First-principles data

r2SCAN run on orthorhombic GaZnLa₄O in Cmcm finished: mean Bader charge (La) = 1.21 e, mean Bader charge (Zn) = -1.57 e, mean Bader charge (Ga) = -1.80 e, mean Bader charge (O) = -1.46 e
r2SCAN run on tetragonal Zn₂CoMg in I4/mmm finished: mean Bader charge (Mg) = 1.58 e, mean Bader charge (Co) = -0.73 e, mean Bader charge (Zn) = -0.43 e
r2SCAN run on orthorhombic RhCa₂O₄ in Pbam finished: mean Bader charge (Ca) = 1.56 e, mean Bader charge (Rh) = 1.55 e, mean Bader charge (O) = -1.17 e
r2SCAN run on trigonal Cr₂Tl₃KO₈ in P3̄m1 finished: mean Bader charge (K) = 0.87 e, mean Bader charge (Tl) = 0.85 e, mean Bader charge (Cr) = 2.17 e, mean Bader charge (O) = -0.97 e
r2SCAN run on monoclinic PtBa₃O₆ in C2/m finished: mean Bader charge (Ba) = 1.57 e, mean Bader charge (Pt) = 1.99 e, mean Bader charge (O) = -1.12 e
r2SCAN run on KAg3Se2 in C2/m finished: mean Bader charge (K) = 0.83 e, mean Bader charge (Ag) = 0.23 e, mean Bader charge (Se) = -0.76 e
r²SCAN+rVV10 run on monoclinic C₂H₈AgClN₂O₄ in P2₁/c finished: mean Bader charge (Ag) = 0.55 e, mean Bader charge (C) = 0.33 e, mean Bader charge (O) = -1.05 e, mean Bader charge (N) = -1.10 e, mean Bader charge (H) = 0.24 e, mean Bader charge (Cl) = 3.28 e
r2SCAN run on tetragonal ZnAuPt₂ in P4/mmm finished: mean Bader charge (Pt) = -0.36 e, mean Bader charge (Au) = 0.03 e, mean Bader charge (Zn) = 0.69 e
r2SCAN run on cubic BiTi₃H in Pm3̄m finished: mean Bader charge (Ti) = 0.81 e, mean Bader charge (Bi) = -1.59 e, mean Bader charge (H) = -0.84 e
r2SCAN run on rhombohedral Al₄Ti₃C₆ in R3̄m finished: mean Bader charge (Ti) = 1.81 e, mean Bader charge (Al) = 2.39 e, mean Bader charge (C) = -2.50 e
r²SCAN+rVV10 run on trigonal SnInAsSe in P3m1 finished: mean Bader charge (In) = 0.81 e, mean Bader charge (Sn) = 0.50 e, mean Bader charge (As) = -0.53 e, mean Bader charge (Se) = -0.77 e
r2SCAN run on trigonal Zr₃CBiN in P3̄m1 finished: mean Bader charge (Zr) = 1.69 e, mean Bader charge (C) = -2.13 e, mean Bader charge (Bi) = -0.95 e, mean Bader charge (N) = -1.98 e
r²SCAN+rVV10 run on monoclinic TiK₂I₂Br₄ in C2/m finished: mean Bader charge (K) = 0.86 e, mean Bader charge (Ti) = 1.89 e, mean Bader charge (I) = -0.56 e, mean Bader charge (Br) = -0.62 e
r2SCAN run on monoclinic PaCa₃Na₂S₆ in C2/m finished: mean Bader charge (Na) = 0.86 e, mean Bader charge (Ca) = 1.52 e, mean Bader charge (Pa) = 2.25 e, mean Bader charge (S) = -1.42 e
r2SCAN run on orthorhombic MnEuOSe in Cmc2₁ finished: mean Bader charge (Eu) = 1.52 e, mean Bader charge (Mn) = 1.22 e, mean Bader charge (O) = -1.40 e, mean Bader charge (Se) = -1.34 e
r2SCAN run on monoclinic Y₆Si₂TeS₃ in C2/m finished: mean Bader charge (Y) = 1.74 e, mean Bader charge (Si) = -2.13 e, mean Bader charge (Te) = -1.43 e, mean Bader charge (S) = -1.59 e